With band alignment (HSE06, as a correction to r²SCAN+rVV10), we obtain for the ilmenite-type MgSnO₃ (0001) surface (against: InP) a ΔE_c relative to InP (HSE06) of 1.82 eV, a valence-band discontinuity ΔE_v seen by holes from InP (HSE06 hybrid functional) of 1.33 eV and a lowest carrier injection barrier from InP calculated with the HSE06 hybrid functional of 1.33 eV.